Simulation summary

crystal & space group & case & method & result \\
\hline
Al2 O6 Sn1 Zn1 & #164 & under biaxial strain of +2.4% in the (0001) plane, other dimensions fixed & HSE06+D3(BJ) & calculated band gap 0.40 eV \\
Mg4 O5 Zn1 & #71 & - & DFT-r2SCAN & lattice constant a 2.980 Å; lattice constant b 4.210 Å; lattice constant c 14.89 Å; density 4.311 g/cm³; mean distance to the nearest neighbour 2.096 Å; shortest distance from O to its first shell of neighbours 2.085 Å \\
Hg4SSe3 & Cm & - & DFT-r2SCAN & formation energy -0.24 eV per atom \\
Mg1 Te3 Zn2 & #44 & - & PET-OMAD-S+D3(BJ) (machine-learned potential) & formation energy -0.45 eV per atom \\